{"compound": "WMo2SnS8", "space_group": "P3m1", "method": "GFN1-xTB (tight binding)", "remark": "doubtful: it relaxed to a cell whose proportions differ from the given one's by over 8%", "density of states within about 0.4 eV of the Fermi level [states/eV per atom]": 0.039}
{"compound": "1T-palladium diselenide", "system": "Sn_{Pd}, 1/9 substitution", "method": "SCAN+rVV10", "density of states within about 0.4 eV of the Fermi level [states/eV per atom]": 0.345}
{"compound": "RuCo6Cu5", "space_group": "Pm", "method": "r2SCAN", "density of states within about 0.4 eV of the Fermi level [states/eV per atom]": 0.715, "spin polarisation near the Fermi level [%]": -50.51, "largest spin moment on one atom [μB]": 1.972}
{"compound": "Hf4SiN2", "space_group": "Cmcm", "system": "neutral Vac_{Si}, simulation box of 42 atoms", "method": "PBEsol", "density of states within about 0.4 eV of the Fermi level [states/eV per atom]": 0.382}